Relaxed structures from a DFT study of Ga on W's site at the 1/2⟨111⟩ edge dislocation in W (Im-3m)

They can include metastable forms and reference structures, such as a clean host or a free molecule. Learned potentials proposed many of the starting structures, and made any amorphous part.

The defect in the dipole's cell (GaW608), relaxed in PBEsol with the first 431 atoms held:
609
Lattice="39.8148 0 0 0.4843 31.2347 -2.5757 0 0 7.7272" pbc="T T T"
W 19.298 15.622 -1.289
W 0.711 15.689 -1.291
W 3.355 15.82 -1.294
W 16.659 15.759 -1.286
W 6.01 15.929 -1.294
W 14.012 15.882 -1.284
W 8.679 15.984 -1.291
W 11.351 15.967 -1.287
W 0.592 20.234 -1.29
W 19.429 20.182 -1.291
W 3.272 20.339 -1.292
W 16.762 20.297 -1.286
W 5.967 20.417 -1.292
W 11.377 20.444 -1.288
W 14.076 20.389 -1.286
W 8.672 20.455 -1.29
W 3.152 24.807 -1.289
W 16.925 24.777 -1.291
W 5.909 24.88 -1.291
W 8.663 24.918 -1.29
W 11.415 24.911 -1.289
W 14.168 24.861 -1.289
W 19.92 29.047 -1.291
W 40.011 29.091 -1.287
W 3.028 29.21 -1.289
W 17.08 29.177 -1.29
W 5.849 29.31 -1.29
W 14.257 29.289 -1.29
W 8.653 29.368 -1.291
W 11.45 29.361 -1.29
W 5.374 9.097 -0.057
W 7.901 9.272 -0.063
W 0.574 0.068 -0.001
W 17.627 0.074 -0.002
W 3.426 0.197 -0.001
W 14.772 0.211 -0.003
W 6.273 0.311 -0.003
W 11.928 0.324 0
W 9.102 0.365 -0.002
W 26.237 4.12 -0.001
W 29.012 4.095 0
W 31.789 4.123 0.001
W 23.455 4.192 0
W 34.573 4.195 0
W 20.657 4.295 0.002
W 37.372 4.295 -0.003
W 0.37 4.408 -0.006
W 17.84 4.415 0.005
W 3.21 4.536 -0.01
W 14.991 4.553 0.006
W 6.105 4.687 -0.01
W 12.079 4.715 -0.001
W 9.093 4.819 0
W 23.569 8.638 -0.002
W 26.292 8.576 -0.002
W 29.019 8.553 -0.001
W 31.748 8.574 0.001
W 34.474 8.634 0.002
W 20.855 8.729 0.001
W 37.193 8.722 -0.002
W 18.154 8.838 0.008
W 39.901 8.827 -0.008
W 2.76 8.949 -0.023
W 15.489 8.968 0.026
W 10.375 9.293 0.041
W 29.024 13.022 -0.001
W 31.713 13.048 0.002
W 23.664 13.137 -0.005
W 26.338 13.055 -0.004
W 34.39 13.124 0.003
W 37.052 13.234 0.002
W 21.007 13.252 -0.003
W 18.364 13.384 -0.001
W 39.701 13.363 0
W 2.523 13.502 -0.004
W 15.731 13.528 0.002
W 5.157 13.643 -0.005
W 7.801 13.742 -0.004
W 13.098 13.666 0.002
W 10.452 13.753 0
W 18.472 17.949 0.001
W 39.592 17.923 -0.003
W 2.43 18.047 -0.005
W 5.097 18.148 -0.005
W 15.82 18.071 0.002
W 7.779 18.21 -0.003
W 10.468 18.217 0
W 13.151 18.166 0.002
W 18.644 22.481 -0.005
W 2.308 22.552 -0.002
W 5.031 22.632 -0.004
W 15.933 22.578 -0.001
W 7.758 22.681 -0.003
W 10.486 22.687 -0.001
W 13.212 22.651 0
W 18.875 26.91 -0.005
W 2.158 26.983 0
W 16.072 27.02 -0.002
W 4.952 27.076 -0.002
W 7.733 27.134 -0.003
W 10.508 27.145 -0.002
W 13.285 27.104 -0.001
W 38.972 31.217 -0.001
W 12.895 9.13 0.063
W 7.845 6.914 1.249
W 22.458 2.027 1.288
W 36.509 2.071 1.286
W 19.623 2.152 1.289
W 39.346 2.193 1.285
W 2.385 2.325 1.284
W 16.77 2.29 1.288
W 13.895 2.44 1.286
W 5.261 2.468 1.286
W 8.141 2.579 1.282
W 11.014 2.568 1.288
W 28.098 6.325 1.287
W 30.85 6.332 1.288
W 22.591 6.436 1.289
W 25.346 6.362 1.287
W 33.605 6.383 1.288
W 19.829 6.534 1.292
W 36.365 6.465 1.286
W 17.058 6.646 1.3
W 39.13 6.564 1.281
W 2.091 6.674 1.271
W 4.908 6.789 1.259
W 14.248 6.765 1.31
W 11.331 6.902 1.325
W 25.418 10.831 1.284
W 28.12 10.79 1.286
W 30.826 10.796 1.288
W 33.528 10.847 1.29
W 22.728 10.913 1.284
W 36.219 10.936 1.29
W 20.054 11.022 1.287
W 38.894 11.047 1.287
W 17.401 11.149 1.293
W 1.731 11.175 1.279
W 4.355 11.326 1.27
W 14.775 11.3 1.302
W 6.958 11.479 1.267
W 9.565 11.543 1.288
W 12.173 11.461 1.306
W 22.818 15.442 1.283
W 20.178 15.576 1.285
W 38.766 15.598 1.287
W 1.592 15.734 1.284
W 17.539 15.714 1.289
W 14.896 15.844 1.292
W 4.239 15.86 1.281
W 12.24 15.945 1.29
W 6.899 15.955 1.283
W 9.57 15.986 1.287
W 1.483 20.271 1.284
W 17.653 20.261 1.288
W 4.169 20.369 1.283
W 6.868 20.435 1.285
W 12.278 20.431 1.289
W 14.973 20.361 1.29
W 9.574 20.457 1.287
W 1.309 24.746 1.289
W 17.845 24.745 1.283
W 4.072 24.835 1.286
W 15.086 24.836 1.286
W 6.828 24.898 1.285
W 9.58 24.921 1.286
W 12.332 24.899 1.287
W 1.141 29.131 1.288
W 18.025 29.135 1.285
W 3.97 29.246 1.286
W 6.786 29.336 1.285
W 12.383 29.343 1.285
W 15.196 29.255 1.286
W 9.586 29.374 1.285
W 3.644 8.994 2.544
W 6.228 9.16 2.504
W 8.746 9.3 2.54
W 18.579 0.028 2.575
W 1.525 0.112 2.575
W 4.377 0.238 2.574
W 15.724 0.166 2.573
W 7.218 0.338 2.571
W 12.874 0.291 2.574
W 10.042 0.362 2.574
W 27.163 4.106 2.575
W 29.937 4.099 2.576
W 32.716 4.143 2.576
W 24.384 4.164 2.575
W 35.505 4.226 2.575
W 21.591 4.258 2.577
W 38.308 4.331 2.572
W 1.313 4.449 2.568
W 18.781 4.373 2.579
W 15.946 4.505 2.583
W 4.167 4.583 2.566
W 7.089 4.737 2.574
W 13.058 4.661 2.581
W 10.076 4.81 2.566
W 24.476 8.614 2.573
W 27.2 8.563 2.574
W 29.928 8.555 2.576
W 32.656 8.59 2.577
W 21.758 8.696 2.575
W 35.381 8.661 2.577
W 19.052 8.8 2.581
W 38.098 8.755 2.572
W 0.982 8.865 2.564
W 16.375 8.921 2.593
W 13.754 9.07 2.625
W 11.222 9.255 2.642
W 27.232 13.038 2.573
W 29.921 13.024 2.576
W 24.554 13.105 2.571
W 32.607 13.068 2.578
W 21.891 13.211 2.572
W 35.28 13.158 2.579
W 19.244 13.339 2.574
W 37.936 13.276 2.577
W 0.766 13.408 2.574
W 16.608 13.479 2.577
W 3.401 13.55 2.571
W 13.976 13.623 2.578
W 6.037 13.683 2.571
W 11.336 13.732 2.577
W 8.685 13.758 2.573
W 19.353 17.905 2.576
W 0.66 17.966 2.572
W 16.705 18.033 2.577
W 3.317 18.084 2.57
W 14.043 18.138 2.578
W 5.99 18.174 2.571
W 8.675 18.219 2.573
W 11.364 18.205 2.576
W 16.838 22.548 2.574
W 3.215 22.581 2.572
W 14.12 22.63 2.576
W 5.939 22.653 2.572
W 8.667 22.688 2.573
W 11.395 22.68 2.575
W 3.09 27.016 2.574
W 17.005 26.986 2.572
W 5.88 27.1 2.573
W 8.658 27.144 2.573
W 11.433 27.137 2.574
W 14.212 27.08 2.574
W 20.015 31.216 2.575
W 3.022 6.712 3.841
W 5.87 6.835 3.829
W 5.223 11.382 3.842
W 7.826 11.514 3.846
W 20.57 2.109 3.864
W 37.454 2.111 3.861
W 0.48 2.236 3.86
W 17.724 2.243 3.864
W 3.342 2.372 3.86
W 14.856 2.39 3.862
W 6.223 2.512 3.862
W 11.973 2.532 3.86
W 9.099 2.584 3.859
W 26.263 6.345 3.862
W 29.015 6.322 3.863
W 31.768 6.345 3.864
W 23.51 6.408 3.863
W 34.524 6.407 3.863
W 20.75 6.499 3.866
W 37.286 6.497 3.86
W 0.238 6.599 3.854
W 17.984 6.607 3.872
W 15.193 6.724 3.884
W 8.96 6.919 3.85
W 12.319 6.864 3.899
W 26.318 10.813 3.861
W 29.022 10.786 3.862
W 31.728 10.808 3.864
W 23.624 10.882 3.859
W 34.427 10.874 3.866
W 20.943 10.983 3.861
W 37.113 10.971 3.865
W 18.283 11.105 3.866
W 39.78 11.088 3.86
W 2.609 11.222 3.852
W 15.648 11.246 3.874
W 13.041 11.413 3.883
W 10.437 11.53 3.874
W 21.058 15.53 3.86
W 37.005 15.508 3.865
W 39.646 15.643 3.862
W 18.419 15.668 3.863
W 2.473 15.778 3.858
W 15.778 15.802 3.867
W 5.124 15.897 3.857
W 13.127 15.916 3.867
W 7.788 15.974 3.86
W 10.46 15.981 3.864
W 18.542 20.222 3.863
W 2.377 20.306 3.859
W 15.868 20.331 3.865
W 5.068 20.395 3.859
W 7.77 20.447 3.861
W 13.178 20.412 3.865
W 10.476 20.453 3.863
W 18.767 24.71 3.857
W 2.231 24.778 3.863
W 16.005 24.808 3.861
W 4.99 24.859 3.861
W 7.746 24.911 3.861
W 10.498 24.919 3.862
W 13.25 24.882 3.862
W 18.971 29.092 3.86
W 2.086 29.171 3.863
W 16.137 29.217 3.861
W 4.91 29.28 3.861
W 13.319 29.319 3.861
W 7.72 29.356 3.861
W 10.518 29.371 3.861
W 16.676 0.12 5.149
W 5.325 0.277 5.149
W 13.822 0.253 5.149
W 8.161 0.356 5.148
W 36.438 4.259 5.149
W 39.246 4.369 5.146
W 2.259 4.491 5.142
W 5.133 4.634 5.141
W 11.078 4.768 5.137
W 25.384 8.593 5.149
W 39.001 8.79 5.146
W 1.873 8.905 5.135
W 4.513 9.043 5.108
W 7.064 9.223 5.073
W 28.128 13.027 5.149
W 25.445 13.078 5.147
W 22.777 13.173 5.147
W 20.125 13.295 5.148
W 1.645 13.455 5.149
W 4.278 13.598 5.146
W 6.918 13.717 5.147
W 38.711 17.879 5.149
W 1.544 18.008 5.147
W 4.206 18.118 5.146
W 6.884 18.195 5.147
W 17.742 22.515 5.148
W 4.122 22.608 5.147
W 6.848 22.669 5.148
W 17.939 26.949 5.147
W 6.806 27.119 5.148
W 9.583 27.148 5.149
W 15.141 27.052 5.149
W 39.438 0.025 5.15
W 2.475 0.155 5.151
W 10.984 0.347 5.151
W 25.311 4.14 5.151
W 28.088 4.098 5.151
W 30.863 4.108 5.152
W 22.524 4.224 5.152
W 33.644 4.167 5.151
W 19.72 4.334 5.154
W 16.896 4.459 5.158
W 14.028 4.606 5.156
W 8.095 4.783 5.159
W 28.11 8.556 5.15
W 30.838 8.562 5.152
W 33.565 8.611 5.153
W 22.663 8.666 5.15
W 36.287 8.69 5.151
W 19.952 8.763 5.154
W 17.263 8.878 5.163
W 14.616 9.017 5.187
W 12.057 9.2 5.225
W 9.556 9.3 5.156
W 30.817 13.033 5.152
W 33.499 13.094 5.154
W 36.167 13.195 5.154
W 38.819 13.319 5.152
W 17.486 13.431 5.151
W 14.854 13.577 5.154
W 12.218 13.703 5.154
W 9.568 13.762 5.15
W 20.233 17.86 5.15
W 17.589 17.992 5.153
W 14.932 18.106 5.154
W 9.572 18.221 5.15
W 12.259 18.189 5.153
W 1.403 22.52 5.151
W 15.027 22.606 5.151
W 9.577 22.69 5.15
W 12.304 22.668 5.151
W 1.223 26.947 5.152
W 4.022 27.047 5.15
W 12.358 27.123 5.15
W 20.968 31.17 5.151
W 35.567 2.032 6.438
W 21.515 2.067 6.44
W 18.675 2.197 6.44
W 38.399 2.151 6.436
W 1.431 2.28 6.436
W 15.814 2.339 6.439
W 4.301 2.42 6.437
W 12.933 2.49 6.436
W 7.182 2.55 6.436
W 10.057 2.582 6.439
W 27.181 6.332 6.438
W 29.933 6.325 6.439
W 24.428 6.383 6.439
W 32.686 6.362 6.44
W 35.444 6.435 6.438
W 21.671 6.467 6.441
W 38.208 6.53 6.435
W 1.163 6.636 6.426
W 18.907 6.569 6.446
W 3.961 6.749 6.413
W 6.849 6.882 6.393
W 27.219 10.799 6.437
W 29.924 10.788 6.439
W 32.629 10.825 6.441
W 21.835 10.947 6.436
W 24.52 10.855 6.435
W 35.324 10.903 6.442
W 38.005 11.008 6.439
W 0.849 11.131 6.433
W 19.167 11.063 6.44
W 16.523 11.196 6.447
W 3.483 11.273 6.424
W 6.089 11.435 6.417
W 8.694 11.537 6.429
W 21.938 15.485 6.435
W 37.886 15.553 6.44
W 16.128 6.685 6.456
W 13.293 6.811 6.466
W 10.273 6.922 6.451
W 13.906 11.357 6.457
W 11.304 11.501 6.455
W 29.903 19.716 -1.279
W 27.303 19.762 -1.3
W 32.511 19.806 -1.268
W 24.695 19.892 -1.305
W 22.074 20.047 -1.296
W 35.12 19.963 -1.276
W 37.751 20.109 -1.285
W 28.209 24.294 -1.313
W 25.275 24.435 -1.316
W 34.642 24.488 -1.273
W 22.456 24.558 -1.303
W 37.436 24.605 -1.277
W 0.389 24.713 -1.286
W 19.686 24.674 -1.296
W 28.529 28.651 -1.295
W 31.408 28.676 -1.286
W 25.658 28.755 -1.287
W 34.29 28.817 -1.289
W 22.774 28.91 -1.29
W 37.162 28.962 -1.287
W 31.767 24.35 -1.248
W 26.546 22.059 -0.059
W 26.383 17.547 -0.004
W 29.03 17.491 0
W 31.679 17.527 0.003
W 34.318 17.64 0.002
W 23.744 17.668 -0.004
W 21.112 17.813 -0.002
W 36.953 17.783 0
W 29.056 22.009 0.011
W 23.978 22.225 -0.03
W 34.106 22.185 0.035
W 36.733 22.333 0.013
W 21.331 22.365 -0.011
W 39.414 22.451 0.003
W 27.486 26.474 0.016
W 30.514 26.469 -0.037
W 24.547 26.648 -0.009
W 33.467 26.602 0.007
W 36.337 26.749 0.005
W 21.694 26.786 -0.007
W 39.165 26.874 0.002
W 27.61 30.893 -0.002
W 30.432 30.876 0.001
W 24.769 30.994 0
W 33.264 30.958 -0.001
W 21.918 31.126 0.001
W 36.117 31.086 -0.003
W 31.565 21.998 0.058
W 25.278 1.924 1.287
W 28.079 1.87 1.289
W 30.874 1.884 1.288
W 33.684 1.96 1.288
W 25.471 15.33 1.283
W 28.136 15.266 1.285
W 30.807 15.271 1.29
W 33.471 15.345 1.292
W 36.123 15.463 1.291
W 28.17 19.735 1.272
W 30.774 19.742 1.307
W 25.56 19.832 1.268
W 33.384 19.847 1.307
W 22.95 19.997 1.276
W 35.995 20.012 1.297
W 20.314 20.138 1.284
W 38.635 20.152 1.289
Ga 29.52 24.344 1.279
W 26.207 24.377 1.26
W 32.767 24.386 1.314
W 23.394 24.519 1.268
W 35.574 24.528 1.305
W 20.607 24.636 1.279
W 38.361 24.643 1.294
W 29.49 28.646 1.288
W 26.608 28.719 1.284
W 32.373 28.725 1.291
W 23.731 28.861 1.286
W 35.251 28.867 1.288
W 20.868 29.002 1.286
W 38.114 29.005 1.288
W 27.377 21.985 2.523
W 24.841 22.171 2.538
W 27.264 17.518 2.573
W 29.913 17.492 2.576
W 24.624 17.624 2.572
W 32.56 17.559 2.579
W 35.199 17.686 2.578
W 21.99 17.764 2.573
W 37.832 17.831 2.575
W 29.882 22.013 2.579
W 32.398 22.073 2.635
W 34.972 22.238 2.603
W 22.22 22.321 2.56
W 19.543 22.442 2.57
W 37.624 22.376 2.584
W 0.501 22.486 2.577
W 28.466 26.459 2.608
W 31.491 26.478 2.56
W 25.51 26.593 2.568
W 22.64 26.742 2.568
W 34.43 26.656 2.583
W 37.282 26.792 2.58
W 19.811 26.872 2.57
W 40.102 26.911 2.577
W 28.552 30.874 2.574
W 31.374 30.896 2.577
W 25.721 30.953 2.576
W 34.216 30.999 2.575
W 22.869 31.081 2.577
W 37.069 31.129 2.573
W 26.432 19.792 3.844
W 27.207 24.341 3.825
W 24.327 24.479 3.847
W 21.531 24.598 3.849
W 26.212 1.9 3.864
W 29.01 1.867 3.864
W 31.808 1.904 3.863
W 23.4 1.991 3.863
W 34.622 1.994 3.864
W 26.359 15.303 3.858
W 29.027 15.261 3.862
W 31.697 15.288 3.866
W 23.702 15.402 3.858
W 34.357 15.381 3.869
W 29.04 19.713 3.857
W 31.64 19.772 3.877
W 23.824 19.947 3.851
W 34.249 19.908 3.88
W 21.196 20.093 3.858
W 36.872 20.062 3.869
W 39.52 20.194 3.862
W 30.773 24.296 3.891
W 33.696 24.444 3.891
W 36.511 24.566 3.876
W 39.282 24.678 3.868
W 27.574 28.668 3.86
W 30.452 28.653 3.87
W 24.692 28.81 3.863
W 33.323 28.761 3.861
W 36.208 28.916 3.864
W 21.821 28.957 3.861
W 39.062 29.049 3.865
W 28.146 17.5 5.149
W 25.503 17.584 5.149
W 22.868 17.718 5.148
W 28.228 21.955 5.103
W 25.704 22.117 5.103
W 23.104 22.276 5.13
W 20.44 22.404 5.143
W 23.591 26.697 5.144
W 20.751 26.83 5.145
W 35.166 31.041 5.149
W 38.021 31.173 5.15
W 30.797 17.506 5.154
W 33.44 17.599 5.153
W 36.075 17.736 5.154
W 30.713 21.964 5.209
W 33.24 22.133 5.197
W 35.847 22.289 5.169
W 38.516 22.414 5.157
W 29.489 26.392 5.15
W 26.489 26.531 5.151
W 32.489 26.539 5.151
W 35.385 26.704 5.157
W 38.225 26.834 5.155
W 26.664 30.922 5.151
W 29.492 30.865 5.151
W 32.32 30.927 5.151
W 23.821 31.036 5.153
W 27.146 1.882 6.44
W 29.941 1.871 6.439
W 32.743 1.928 6.439
W 24.338 1.957 6.439
W 27.246 15.279 6.436
W 29.917 15.263 6.439
W 32.584 15.315 6.444
W 24.586 15.364 6.433
W 35.24 15.42 6.443
